Simulation summary

Q: What does BEEF-vdW give for Fr₃LaF₆ in No. 87?
A: The CBM effective mass is 0.46 m_e.